DFT results

compound  space group  system  experiment  method  remark  result
ZnPd7As2Te2  C2/m, monoclinic  Ni_{Pd} (6-fold site), 1 in every 28 substituted  -  r2SCAN meta-GGA  -  lattice constant a 5.552 Å; lattice constant b 5.554 Å; lattice constant c 14.80 Å; mean distance from the doped site to its 6 nearest neighbours 2.602 Å; change in volume per atom -0.748 %
B20 NiSi  -  Sn_{Si}, 6.25% Sn-doped  -  r²SCAN+rVV10  -  density of states within about 0.4 eV of the Fermi level 0.338 states/eV per atom
Pt2NiAgAl6  P3m1  (11-20) surface, 6.3 Å film  -  SOGGA  doubtful: it includes the strain energy of another functional's geometry  surface energy 1.61 J/m2
Au2CoLa5(010) surface  Pbam, orthorhombic  12.4 Å thick  -  r2SCAN meta-GGA  -  mean distance to the nearest neighbour 2.881 Å; distance between the film's outermost nuclei 11.44 Å; shortest distance between two atoms 2.685 Å
Ca3Ga2P4  C2/c  -  -  r2SCAN meta-GGA  -  hole mass (harmonic mean over directions) 0.321 m_e
AlGa3S4F4  P3m1  -  -  SCAN  doubtful: it includes the strain energy of another functional's geometry  energy of mixing from GaSF and AlSF in the P3m1 structure 0.508 meV/atom
alpha-B  R-3m, rhombohedral  -  B (phase not stated): band gap = 1.5 eV (0 K)  GW (G0W0@r²SCAN)  -  computed widest gap near the Fermi level 2.076 eV; computed gap between filled and empty levels 2.076 eV
RhPt2Zn4  I4/mmm  -  -  PET-OMAD-S (machine-learned potential)  doubtful: it relaxed to a cell whose proportions differ from the given one's by over 8%  elastic constant C44 95.23 GPa; Poisson's ratio (Hill average) 0.322
AuCs2Sb  Cmcm, orthorhombic  As_{Sb}, 1 in every 8 substituted  -  DFT-LDA  doubtful: it includes the strain energy of another functional's geometry  substitution energy -0.06 eV
LaCu2P2  P4/nmm  -  -  r2SCAN meta-GGA  -  density of states within about 0.2 eV of the Fermi level 0.169 states/eV per atom
Fe4HfMg  F-43m, cubic  neutral Va_{Hf}, 24-atom supercell, referenced to the pure elements  -  TM  doubtful: it includes the strain energy of another functional's geometry  formation energy 4.68 eV
La6SbBi2As3  C2, monoclinic  -  -  PET-OMAD-S (machine-learned potential)  -  bulk modulus 53 GPa
SrLiAs(010) surface  Pnma, orthorhombic  6.7 Å thick  -  DFT (PBEsol)  -  electron affinity 2.22 eV
Ni3RuLa2Si4  P-4m2, tetragonal  neutral Va_{La}, supercell of 30 atoms  -  r2SCAN meta-GGA  -  density of states within about 0.4 eV of the Fermi level 0.447 states/eV per atom
NbAgGe2  P4/nmm  -  -  DFT (PBEsol)  -  density of states within about 0.4 eV of the Fermi level 0.308 states/eV per atom
YI3  -  Hf_{Y} in a sheet, 1 in every 8 substituted  -  HSE06 hybrid DFT  -  electron affinity 3.33 eV